Calculations on CdPt6Sc5 (space group Immm) (vacancy: Pt1) with r²SCAN, with the LDA for the positron, unrelaxed (remark: may be much too long) yield a positron lifetime with Pt1 missing of 242 ps.